Calculated properties

r2SCAN meta-GGA run on Ag₄Au₄As (space group I4/mmm) finished: shear modulus = 21 GPa, Young's modulus = 59 GPa
r2SCAN meta-GGA run on YAlSi (space group I41md) finished: shear modulus = 61 GPa, Young's modulus = 149 GPa
r2SCAN meta-GGA run on Th₄Te₅ (space group I4/m) finished: shear modulus = 24 GPa, Young's modulus = 63 GPa
r2SCAN meta-GGA run on WMn₄Sb₄ (space group I4/m) finished: shear modulus = 20 GPa, Young's modulus = 53 GPa
r²SCAN+U run on Cu₂Ni₂Mo₃O₁₂ (space group Pnma) finished: shear modulus = 24 GPa, Young's modulus = 65 GPa
r2SCAN meta-GGA run on CaRh₂P (space group Cmcm) finished: shear modulus = 61 GPa, Young's modulus = 159 GPa
r2SCAN meta-GGA run on Nb4O5N3 (space group Cm) finished: shear modulus = 63 GPa, Young's modulus = 169 GPa
r2SCAN meta-GGA run on ScTc₂ (space group Fd3̄m) finished: shear modulus = 33 GPa, Young's modulus = 93 GPa
r2SCAN meta-GGA run on Mn₃V₃O₈ (space group P2/c) finished: shear modulus = 54 GPa, Young's modulus = 146 GPa
r²SCAN+rVV10 run on LiHgZnInSe2S2 (space group P1) finished: shear modulus = 19 GPa, Young's modulus = 50 GPa
r2SCAN meta-GGA run on Hf₆Zr₃N (space group Cmc2₁) finished: shear modulus = 67 GPa, Young's modulus = 169 GPa
r2SCAN meta-GGA run on Lu3Bi13O24 (space group R3) finished: shear modulus = 33 GPa, Young's modulus = 82 GPa